First-principles data

rev-vdW-DF2 run on Se2Te2TiW [P3m1] finished: ΔHf = -0.5 eV/atom
r2SCAN run on Co3Mo2Ni3 [Pmmm] (remark: doubtful: it includes the strain energy of another functional's geometry) finished: ΔHf = 0.2 eV/atom
PBE run on AlO6Sc3 [Cm], -0.8% uniaxial deformation along [010] finished: a = 11.46 Å, b lattice parameter = 3.083 Å, c-axis length = 6.766 Å, ρ = 3.721 g/cm3, mean nearest-neighbour (NN) spacing = 1.981 Å, shortest O–X distance (X in the first shell) = 1.855 Å
LDA run on Cs2YAsSe [P-6m2], +2% biaxial strain in the (0001) plane, other dimensions held finished: strain energy per atom = 7.654 meV/atom, direction-averaged in-plane stress σip (positive for tension) = 1.569 GPa